Simulation summary

According to HSE06 with spin–orbit coupling, electrons in NH4Al(CO3)(OH)2 [Pnma] has a thermoelectric power (TEP) at 300 K with doping of 1e+21 per cubic centimetre of -37 uV/K.
According to r²SCAN with spin–orbit coupling, electrons in Sb8Te9 [R-3m] (remark: The undoped crystal's own electrons and holes change the coefficient by 10 μV/K or more up to 10¹⁹ per cm³ at 300 K, up to 10²⁰ at 600 K and up to 10²⁰ at 900 K, and the second set's often at heavier doping and lower temperature too. Those values, of which some even have their sign reversed, hang on the overlap, and on giving electrons and holes the same relaxation time. r2SCAN can close a real gap. HSE06 gives these bands no gap) has a thermoelectric power (TEP) at 900 K with doping of 1e+18 per cubic centimetre of -9 uV/K.
At the r²SCAN with spin–orbit coupling level, FeNi$_{12}$Ge$_{3}$ (iron nickel germanide) [P4/mmm] shows a μ$_{orb}$ of Fe (spins ∥ c) of 0.050 μ_B and a Fe orbital moment for magnetization along the a axis of 0.048 μ_B.
At the HSE06 level, an Al self-interstitial in AuAlSe$_{2}$ (gold aluminum selenide) [Ibam] shows a trap level E$_{t}$ − E$_{v}$ (1+/2+) of 0.00 eV, a trap depth E$_{c}$ − E$_{t}$ (1+/2+) of 2.03 eV, a trap level E$_{t}$ − E$_{v}$ (0/1+) of 0.87 eV, a trap depth E$_{c}$ − E$_{t}$ (0/1+) of 1.16 eV, a trap level E$_{t}$ − E$_{v}$ (1−/0) of 1.06 eV and a trap depth E$_{c}$ − E$_{t}$ (1−/0) of 0.97 eV.
At the r2SCAN level, BaYFe$_{2}$O$_{5}$ (barium yttrium iron oxide) [P4/mmm] shows a Curie–Weiss θ of -145 K.
According to r²SCAN with spin–orbit coupling, TaV$_{3}$Te$_{8}$ (tantalum vanadium telluride) [P-6m2] has a μ$_{orb}$ of Ta (spins ∥ c) of -0.040 μ_B and a Ta orbital moment for magnetization along the a axis of 0.013 μ_B.
According to r²SCAN+rVV10, Na(110) on top of graphite-structured C(0001) (remark: this method failed its lab check) has a W$_{sep}$ of 0.41 J/m2 and an interfacial work of adhesion (bounded above by 2γ of the metal) of 0.41 J/m2.
At the r²SCAN+rVV10 with HSE06 band edges level, a cubic PtSn$_{2}$(110) contact to cubic PbSe(100) (remark: this method failed a lab check: a barrier's change between two metals on one substrate) shows an n-type Schottky barrier height of -0.07 eV.